crystal; symmetry; functional; atomic volume [A^3/atom]
trigonal LaInCu2O4; P-3m1; r²SCAN; 16.1